DFT results

CdIn2Se4 (No. 119)
functional: PET-MAD-S 1.6 (machine-learned potential)
ΔE relative to I-42m: 173.2 meV per atom

kesterite Cu2HgSnS4
functional: r²SCAN
ΔE relative to I-42m: 3.56 meV per atom

Cu2ZnTiS4 (No. 82)
functional: PBEsol
ΔE relative to I-42m: -0.89 meV per atom